Computed values

monoclinic AlB7N6Sb2 [Pm] by optB88-vdW → V/N 14.1 A^3/atom